potassium metagallate (KGaO2) (Pna2_1, no. 33); r2SCAN meta-GGA; electronic dielectric permittivity ε_el (r2SCAN meta-GGA) 2.93
Sc3As2Te (P-3m1); r²SCAN+rVV10; ΔH_f -1.57 eV atom⁻¹
Ni3Al2Si4 (P-3m1, no. 164); r2SCAN meta-GGA; density 4.72 g/cm³; E_compound − E_competing phases -4 meV per atom; cohesive energy of the solid 4.92 eV atom⁻¹; total DOS at the Fermi energy 0.21 per eV per atom
Ga2SiF6 (Fm-3m, no. 225); the Bethe-Salpeter equation (on r²SCAN's bands); BSE-calculated electron–hole binding energy of the lowest-lying spin-singlet exciton 0.844 eV; splitting between the lowest singlet and the lowest bright exciton 0.000 meV; total oscillator strength of the first bright excitonic transition 13.49 per nm³; f_osc (first bright exciton, optimal polarization) 13.5 per nm³; singlet–triplet exchange splitting of the lowest exciton 1541.6 meV
ordered InI0.5Br0.5 (Pmma, no. 51); optB86b-vdW; density 5.29 g/cm³; E_compound − E_competing phases 13 meV per atom
calcium silicon nitride (CaSiN2) (Pbca, no. 61); r²SCAN, of the electrons alone, at long wavelengths; refractive index 2.151; birefringence Δn 0.016
Ti2NbAu (P42/mmc); r²SCAN+rVV10; mean absorption cross section per unit volume of a small sphere in water at wavelengths from 700 to 1350 nm 2.7 μm² per μm³; mean absorption cross section per unit volume of a small sphere in water at wavelengths from 400 to 700 nm 15.7 μm² per μm³
Na2HfSe3 (C2/m, no. 12); r²SCAN+rVV10; net magnetization 0.00 Bohr magnetons per atom
NbO2(OCN) (P2_1, no. 4); rev-vdW-DF2; cell volume per atom 15.0 Å3/atom
thortveitite-type indium germanate; r²SCAN+rVV10; ΔH_f -1.89 eV atom⁻¹
Mg3V6C2N6 (P-31m, no. 162); r2SCAN meta-GGA; ΔH_f -1.02 eV atom⁻¹
Hg2GeSe4 (I-4, no. 82); perturbation theory for the dielectric response (r²SCAN); clamped-ion dielectric constant ε_∞ for polaron modeling 9.43
Mg2Pt3Al (P4/mmm, no. 123); r²SCAN, from the Fermi surface; average plasma frequency 5.97 eV
BSeBr (Pnma); r²SCAN+rVV10; density 3.65 g/cm³; E_compound − E_competing phases 60 meV per atom; cohesive energy of the solid 3.79 eV atom⁻¹
MoSi2P4 (P6_3/mmc, no. 194); r²SCAN+rVV10; ΔH_f -0.35 eV atom⁻¹
NaGaSeS (Ima2, no. 46); r²SCAN+rVV10; static k value 13.7
PdGaAl (Pnma, no. 62); r2SCAN meta-GGA; cell volume per atom 17.1 Å3/atom
Ga6S7 (P3m1, no. 156); r2SCAN meta-GGA; cell volume per atom 22.0 Å3/atom
FrLaO2 (R-3m, no. 166); r²SCAN, of the electrons alone, at long wavelengths; refractive index 1.999; birefringence Δn 0.082
silver tetrafluoroaurate (AgAuF4) (C2/m, no. 12); r2SCAN meta-GGA; density 6.93 g/cm³; E_compound − E_competing phases 16 meV per atom; cohesive energy of the solid 2.91 eV atom⁻¹
Rb2TiOCl4 (P4mm, no. 99); r²SCAN+rVV10; lowest optical phonon frequency at Γ 70 cm⁻¹; highest Γ-point phonon frequency including LO–TO splitting 855 cm⁻¹; mean polar phonon frequency 118 cm⁻¹
FeTiS (F-43m, no. 216); r2SCAN meta-GGA (remark: without LO-TO splitting); highest Γ-point phonon frequency 314 cm⁻¹
Lu2ThS (R-3m, no. 166); r2SCAN meta-GGA; density 9.92 g/cm³; cohesive energy of the solid 5.40 eV atom⁻¹; total DOS at the Fermi energy 0.825 per eV per atom
Ca3AlSb3 (Pnma, no. 62); r2SCAN meta-GGA; net magnetization 0.00 Bohr magnetons per atom